Simulation summary

compound & system & functional & remark & A_iso(⁶⁹Ga) [MHz] & b(⁶⁹Ga) (axial hf term, A∥ = a + 2b) [MHz] \\
\hline
α-gallium nitride & F-Fe pair (F(i)–Fe(Ga)), charge -1, spin 5/2, about Cs symmetry, nucleus: Ga with 4 N at 1.94 to 1.96 Å, 3.2 Å from the atom with the most spin, mean of 3 alike & HSE06 & the isotropic part lacks core polarization & 6.77 & 0.90 \\